Relaxed structures from a DFT study of C on Si's site near the interface of SiO2 on Si3N4

They can include metastable forms and reference structures, such as a clean host or a free molecule. Learned potentials proposed many of the starting structures, and made any amorphous part.

A periodic cell (CH22N162O150Si193, charge -1, net moment 1 μB), relaxed in HSE06:
528
Lattice="11.3 11.3 0 -11.3 11.3 0 0.0291 0.0511 25.4063" pbc="T T T"
O -4.964 10.133 0.136
Si -4.411 8.612 0.244
O 6.353 10.258 0.193
N 1.897 6.521 0.265
Si 6.919 8.742 0.293
Si -8.083 9.718 0.304
Si 3.202 9.826 0.32
O -0.845 10.603 0.349
O -2.332 5.958 0.372
N -0.542 7.868 0.42
O 10.514 10.602 0.376
O -2.314 17.207 0.366
N 1.799 17.766 0.358
N -0.577 19.167 0.43
Si -1.747 2.128 0.693
Si -1.679 13.562 0.699
N -7.095 8.365 0.814
O 5.004 17.222 0.8
O -0.295 2.743 0.912
O 5.079 6.177 0.916
N 4.231 8.542 0.874
N 1.667 9.317 0.852
N 1.684 20.549 0.878
Si 1.184 1.936 1.017
Si 3.183 3.793 0.963
O -0.231 14.265 0.951
Si -5.309 16.16 1.047
N -7.513 11.125 1.065
N 3.76 11.231 1.116
Si 1.133 13.338 1.075
Si 6.128 16.098 1.105
N -3.014 14.426 1.237
N -3.016 3.054 1.326
Si -5.785 10.914 1.254
Si 5.491 10.977 1.319
Si -1.281 6.633 1.399
Si 3.466 15.141 1.356
Si -1.302 17.92 1.403
N -5.083 12.385 1.51
N -6.392 14.842 1.471
N 6.23 12.402 1.667
O -8.692 13.697 1.747
O 2.532 13.856 1.698
N -4.659 7.962 1.83
N 5.072 14.847 1.771
N -0.092 5.513 1.944
Si 1.54 6.123 1.872
N 6.671 8.097 1.883
Si -0.724 11.147 1.904
Si 10.613 11.128 1.944
N 9.188 12.086 1.884
N -2.083 12.203 1.853
Si -3.594 12.945 2.022
N -0.105 16.819 1.997
Si 1.515 17.441 1.98
N 2.648 4.896 2.188
N 0.641 12.201 2.227
Si 7.748 12.887 2.152
N 0.659 0.865 2.276
N -4.172 5.283 2.434
Si -6.249 8.433 2.372
Si 5.063 8.523 2.424
N 2.696 16.27 2.361
N -4.262 16.61 2.394
Si 1.296 9.206 2.547
Si -5.904 13.539 2.546
Si 1.31 20.5 2.577
Si -3.324 15.231 2.736
Si -3.252 3.89 2.808
N -6.073 10.074 2.782
Si 5.503 13.503 2.776
N -2.135 7.119 2.896
H -1.032 9.055 2.94
N -0.329 9.78 2.852
N 5.201 10.155 2.856
Si -7.535 11.034 2.859
Si 3.733 11.079 2.903
Si -3.929 18.239 2.935
N -2.168 18.387 2.893
H -1.016 20.319 2.944
N -0.314 21.046 2.881
Si -3.888 6.922 2.951
N 1.482 7.546 3.012
N 1.476 18.847 3.085
N -4.345 13.924 3.305
Si -0.294 4.615 3.41
H 3.624 6.977 3.443
Si -0.355 15.92 3.437
N -8.896 10.179 3.507
N 2.364 10.205 3.502
N 7.063 13.877 3.468
H 3.584 18.272 3.477
N -6.982 12.571 3.581
N 0.887 3.425 3.72
N -1.791 3.86 3.728
Si 2.42 4.205 3.714
N -6.886 7.503 3.685
N 4.406 7.559 3.697
N 4.274 12.617 3.665
N -1.861 15.161 3.688
Si 0.716 1.698 3.819
Si 0.681 13.005 3.836
N 0.844 14.735 3.752
Si 2.348 15.55 3.87
H -1.62 13.107 4.049
H -1.567 1.885 4.106
N -0.829 1.315 4.482
Si -1.623 6.713 4.526
N -0.86 12.588 4.456
Si -1.666 18.01 4.528
N 2.456 5.651 4.609
N -0.117 5.993 4.607
Si 1.374 6.896 4.647
N -4.471 7.372 4.577
N 6.821 7.377 4.578
N -0.157 17.296 4.635
N 2.397 16.979 4.747
Si 1.322 18.224 4.727
N 3.461 3.519 4.909
N -9.327 12.446 4.904
N 1.928 12.447 4.915
Si -7.754 13.159 5.049
N 3.388 14.835 5.026
N -2.844 5.556 5.108
Si -9.402 10.728 5.085
Si 1.875 10.716 5.089
Si 3.488 13.176 5.129
N -2.873 16.849 5.124
Si -6.055 7.204 5.151
Si 5.239 7.214 5.151
H -3.967 13.781 5.171
H 7.422 13.793 5.206
Si -2.244 4.023 5.445
Si -2.303 15.297 5.409
N 0.312 10.406 5.672
N 0.33 21.722 5.673
N -2.026 7.774 5.84
Si -1.028 11.603 5.778
Si 10.285 11.617 5.784
N -2.047 19.075 5.844
Si 3.304 4.971 5.87
Si -3.505 6.843 5.912
N -3.288 13.997 5.911
Si -3.527 18.144 5.919
N 4.854 5.671 5.999
N 8.072 14.03 5.967
Si 3.295 16.302 5.97
N 4.863 16.963 6.015
N 1.885 7.664 6.155
N -8.233 10.141 6.236
N 3.055 10.14 6.234
N 1.845 19.002 6.218
H -0.394 4.96 6.346
N -2.386 10.674 6.271
N 8.921 10.682 6.275
H -0.45 16.225 6.295
H -5.753 10.662 6.419
H 5.539 10.677 6.418
N 5.064 8.281 6.548
N -1.101 4.299 6.644
N -6.24 8.266 6.552
N -1.126 15.53 6.593
N -7.117 12.837 6.654
N 4.155 12.833 6.698
Si -7.949 8.525 6.791
Si 3.352 8.513 6.767
Si -2.006 9.077 6.886
Si -2.011 20.383 6.886
Si -7.026 11.136 6.954
Si 4.264 11.128 6.967
N -0.577 0.841 7.335
N 2.275 5.144 7.303
N -0.575 12.145 7.316
N -4.296 6.547 7.385
Si 0.349 10.635 7.375
N 2.277 16.479 7.385
Si -5.529 16.573 7.411
Si 5.793 16.568 7.421
N -4.314 17.854 7.393
Si 0.356 21.935 7.375
Si -3.847 13.782 7.518
Si 7.473 13.794 7.548
N -5.245 14.846 7.635
Si 1.837 6.769 7.688
N -3.608 9.152 7.732
N 7.688 9.161 7.736
Si -3.328 10.886 7.738
Si 7.979 10.894 7.743
N 6.06 14.84 7.65
Si 1.826 18.101 7.745
Si -4.974 8.126 7.839
Si 6.319 8.137 7.841
N -0.541 9.279 7.945
N -4.51 12.163 7.905
N 6.796 12.171 7.915
N -0.544 20.581 7.948
N -9.668 11.505 8.139
N 1.626 11.502 8.14
Si -6.626 13.841 8.059
Si 4.673 13.847 8.088
Si -1.039 3.793 8.234
Si -1.049 15.079 8.2
N 0.591 3.15 8.273
N 3.158 7.677 8.296
N 0.588 14.452 8.259
N 3.165 18.997 8.326
Si 0.535 1.489 8.411
Si 0.53 12.79 8.404
N -2.368 2.717 8.508
N -2.383 14.005 8.472
Si 1.968 4.063 8.591
Si 1.953 15.363 8.629
N -7.089 10.846 8.687
N 4.211 10.84 8.695
N 4.887 5.541 8.835
N 4.907 16.843 8.84
N 0.592 6.939 8.902
N -8.032 14.382 8.862
N 3.265 14.394 8.886
N 0.587 18.258 8.95
N -2.429 11.158 9.177
N 8.873 11.159 9.187
Si -5.641 11.669 9.222
Si 5.66 11.669 9.227
Si 0.252 8.588 9.278
Si 0.237 19.91 9.299
Si 4.288 7.018 9.422
Si -8.705 10.97 9.424
Si 2.592 10.964 9.425
Si 4.3 18.315 9.431
N -5.677 8.141 9.457
N 5.608 8.15 9.455
N -1.077 16.15 9.546
N -1.074 4.865 9.576
Si -1.899 12.757 9.558
Si 9.415 12.753 9.572
H -6.029 16.286 9.59
H 5.279 16.285 9.598
N -6.205 13.159 9.691
N 5.088 13.153 9.706
N 1.699 9.537 9.855
N 1.69 20.852 9.864
N -0.207 1.263 9.974
N -0.218 12.566 9.961
H -1.964 16.211 10.023
N 1.729 4.842 10.127
H -1.892 4.781 10.16
Si 0.26 5.74 10.175
N 1.696 16.122 10.165
Si 0.238 17.035 10.189
N -4.836 10.649 10.29
N 6.463 10.651 10.296
Si -7.734 13.596 10.396
Si 3.559 13.593 10.412
Si -3.251 11.181 10.666
Si 8.05 11.184 10.674
N -8.888 12.294 10.662
N 2.402 12.29 10.662
Si -5.421 9.134 10.832
Si 5.87 9.137 10.835
N -0.387 8.665 10.871
N -0.395 19.987 10.894
N 3.87 6.495 11.024
H -2.498 7.027 11.031
N -2.859 12.877 10.962
N 8.451 12.877 10.974
N 3.862 17.784 11.024
H -2.497 18.343 11.024
Si 2.934 5.022 11.327
Si 2.92 16.318 11.343
Si 0.66 0.858 11.369
Si 1.175 9.203 11.449
Si 0.646 12.155 11.358
Si 1.177 20.512 11.46
N -7.633 14.773 11.698
N 3.661 14.772 11.711
N -0.12 6.244 11.821
Si -1.32 7.526 11.751
N -0.135 17.55 11.83
Si -1.326 18.838 11.761
O -4.237 8.744 11.912
O 7.055 8.745 11.914
N -6.813 9.157 11.906
N 4.481 9.165 11.915
N -2.589 10.762 12.222
N 8.706 10.761 12.231
Si -7.53 7.628 12.307
Si 3.769 7.633 12.312
N -10.341 10.676 12.274
N 0.943 10.668 12.259
N 2.042 8.012 12.393
N 2.044 19.313 12.391
Si -2.218 12.476 12.473
Si 9.088 12.473 12.486
N -0.503 1.59 12.603
N -0.512 12.892 12.586
O 2.238 5.41 12.759
O 2.231 16.718 12.773
Si 1.159 6.61 12.92
O 5.603 16.027 12.945
Si 1.153 17.918 12.923
Si -3.843 9.931 12.996
Si 7.443 9.936 12.995
N -5.195 11.052 13.025
N 6.093 11.058 13.031
O -5.711 16.03 12.956
N -1.687 8.158 13.303
Si -6.667 10.228 13.301
Si 4.622 10.232 13.315
Si -6.79 14.822 13.251
Si 4.517 14.828 13.253
N -1.698 19.455 13.315
H -1.113 8.97 13.504
O -8.009 11.115 13.497
O 3.266 11.1 13.511
H -1.132 20.272 13.517
O -3.264 12.95 13.648
O -5.903 13.528 13.583
O 5.396 13.531 13.592
N -6.634 7.046 13.747
O 8.034 12.952 13.652
N 4.655 7.054 13.758
Si -9.567 10.746 13.784
Si 1.702 10.736 13.779
Si -5.284 5.954 13.915
O -3.837 6.744 13.891
Si -4.788 12.442 13.939
Si 6.51 12.445 13.945
Si -5.304 17.255 13.93
O -3.854 18.04 13.907
Si 0.111 13.175 14.129
Si 0.114 1.865 14.151
O 1.154 14.397 14.219
O 1.124 3.111 14.285
O 0.845 6.876 14.502
Si -2.874 7.931 14.516
O 0.844 18.196 14.505
Si -2.894 19.234 14.519
O 3.573 3.708 14.61
N 7.574 9.439 14.645
O -10.311 11.885 14.611
O 0.947 11.872 14.602
O 3.583 15.026 14.61
N -3.716 9.434 14.652
O 1.496 9.423 14.667
O 1.544 20.734 14.675
N -6.436 9.541 14.887
N 4.862 9.549 14.906
O -1.076 2.037 15.208
Si -6.766 7.915 15.235
Si 4.521 7.922 15.248
O -1.062 13.41 15.193
O -5.092 5.161 15.328
O -5.128 16.462 15.345
Si 1.528 8.021 15.449
Si 2.231 14.595 15.426
Si 2.238 3.292 15.463
O -4.892 11.83 15.454
O 6.409 11.836 15.461
Si 1.55 19.328 15.45
Si -5.009 10.194 15.629
Si 6.3 10.199 15.633
O 3.049 7.64 15.822
O 3.066 18.924 15.821
O -2.15 7.728 15.945
O -2.19 19.057 15.959
O -5.647 7.403 16.322
O 5.622 7.398 16.347
O -8.864 13.183 16.298
O 2.407 13.181 16.254
O 1.572 4.378 16.52
O 1.539 15.682 16.464
Si -4.949 5.975 16.714
Si -4.981 17.267 16.735
Si -1.047 1.949 16.812
Si -1.061 13.276 16.795
O -0.797 17.103 16.839
O -0.739 5.814 16.929
O 0.83 8.243 16.88
O 0.848 19.556 16.878
O -5.175 9.992 17.244
O 8.78 12.809 17.233
O -2.554 12.869 17.181
Si -2.006 18.093 17.24
O 0.116 0.96 17.312
O -3.455 6.103 17.332
Si -1.976 6.795 17.255
O 6.189 9.992 17.251
O 0.086 12.256 17.279
O -3.481 17.401 17.337
Si -9.579 12.204 17.43
Si 1.692 12.191 17.38
Si 0.212 15.97 17.399
O -0.722 3.364 17.467
Si 0.242 4.643 17.458
O -9.301 10.581 17.529
O 1.977 10.571 17.492
O -0.711 14.665 17.496
O -5.823 16.424 17.786
O 5.489 16.443 17.756
Si 1.236 9.241 18.107
Si 1.243 20.548 18.113
O 4.692 14.102 18.387
O -6.624 14.13 18.547
Si -5.468 10.786 18.637
Si 5.868 10.789 18.634
Si -3.327 13.103 18.569
Si 7.995 13.111 18.599
O -4.023 14.564 18.639
O 7.289 14.567 18.576
O -1.646 7.535 18.671
O -0.186 9.694 18.742
O -4.46 12.01 18.707
O 2.277 12.864 18.734
Si 5.813 15.217 18.74
O -1.647 18.818 18.656
O -6.911 11.49 18.841
O 4.407 11.472 18.757
O 6.863 12.021 18.765
O -9.029 12.882 18.797
Si -5.485 15.245 18.824
O -0.183 20.981 18.751
O 0.571 16.375 18.904
O 0.62 4.94 18.987
Si 3.84 12.944 19.137
O 2.109 8.376 19.193
O 2.115 19.681 19.195
Si -7.48 12.955 19.261
Si -1.307 8.86 19.563
Si -1.309 20.138 19.557
O -2.253 12.799 19.724
O -2.722 9.593 19.789
O 8.588 9.597 19.782
O 9.051 12.896 19.791
O -5.246 9.834 19.934
O 6.07 9.869 19.956
O 5.754 15.911 20.188
O -5.504 15.995 20.245
O 3.837 17.827 20.197
O 3.83 6.542 20.287
Si 2.509 7.473 20.509
Si 0.725 16.258 20.506
Si 2.516 18.742 20.476
Si 0.775 4.935 20.595
O 3.919 13.402 20.681
O 1.83 15.1 20.725
O -7.431 13.361 20.821
O 1.863 3.795 20.939
O 1.31 6.44 20.93
Si -3.918 9.835 20.869
Si 7.41 9.87 20.877
O 1.313 17.725 20.915
O -0.678 8.766 21.066
Si 4.84 16.895 21.087
O -0.691 20.009 21.063
Si 4.851 5.624 21.177
Si -2.336 12.292 21.257
Si 9.055 12.293 21.292
O -0.659 15.845 21.298
O -0.592 4.532 21.412
O -3.634 11.319 21.51
O 7.739 11.341 21.531
Si 3.119 14.531 21.516
O 10.318 11.326 21.553
O -1.059 11.377 21.609
Si 3.157 3.217 21.71
O 2.874 8.501 21.714
O 2.906 19.706 21.725
O -5.519 6.531 21.978
O -4.021 8.686 22.007
O 7.295 8.735 22.017
O -2.352 13.709 22.042
O 3.991 15.823 21.962
O 4.064 4.51 22.054
O 5.758 6.595 22.07
Si -0.442 9.984 22.147
Si -0.419 21.227 22.134
O -2.118 2.336 22.179
O -10.137 10.218 22.332
O 1.133 10.321 22.344
Si -1.289 14.865 22.477
Si -1.121 3.544 22.621
O 2.631 13.75 22.816
Si -4.485 7.379 22.878
Si 6.814 7.464 22.926
Si -9.087 9.164 22.965
Si 2.198 9.265 22.963
O -0.042 14.011 23.028
O -8.531 13.729 23.051
O 0.198 2.868 23.236
O -3.224 6.432 23.265
O -3.22 17.824 23.3
O -1.162 9.504 23.505
O -1.119 20.796 23.516
Si 1.39 14.247 23.694
O -2.035 15.642 23.686
O -1.94 4.315 23.78
O 1.238 8.237 23.759
O 1.464 15.922 23.754
O 1.283 19.424 23.794
Si 1.516 2.459 24.04
O 3.685 17.835 24.022
O 3.65 6.887 24.14
O -8.058 9.787 24.055
O 3.211 9.909 24.069
N -5.174 7.77 24.396
N 6.161 7.923 24.434
Si -3.021 16.684 24.45
Si -2.973 5.352 24.465
Si 2.547 16.8 24.6
C 2.818 5.952 24.737
H 9.348 13.003 24.736
H -1.736 13.099 24.742
O 1.488 13.196 24.923
O -4.378 4.741 25.043
O -9.966 12.444 24.977
O -4.457 16.139 25.004
O 3.55 4.888 25.075
Si -6.584 7.162 25.145
Si -1.326 9.271 25.092
Si -1.301 20.603 25.11
Si 4.773 7.356 25.228
O 3.35 15.532 25.21
O 1.8 3.445 25.304
Si 1.111 8.019 25.342
O -2.837 8.849 25.344
O 8.479 8.95 25.366
Si 1.079 19.28 25.389
